LiCuS (P6₃/mmc), +3% biaxial strain in the (0001) plane, other dimensions held by GGA-PBEsol -> hole effective mass mh* harmonically averaged over directions 0.221 m_0
EuPbS₂ (R3̄m), -4.5% biaxial strain in the (0001) plane, other dimensions held by GGA-PBE -> magnetic moment 1.8 μB/atom
TaVN2 (P-6m2) by PET-OMAD-S (machine-learned potential) -> atomic volume 10 Å³ per atom
MnPtSn (P4₂/mmc) by MACE-MPA-0 (machine-learned potential) -> Voigt–Reuss–Hill shear modulus 32.27 GPa, isotropic Young's modulus in the Voigt–Reuss–Hill (VRH) scheme 88.37 GPa, elastic stiffness constant C11 153.2 GPa, elastic stiffness constant C12 79.74 GPa, elastic stiffness constant C13 96.09 GPa, elastic stiffness constant C33 171.0 GPa